Benchmark for CdCl2-type ZnBr2 (R-3m)

Cohesive energy
- calculated, r²SCAN: 2.36 eV/atom
- experiment: 162.6 kcal/mol, or 2.35 eV per atom (CdCl2 type)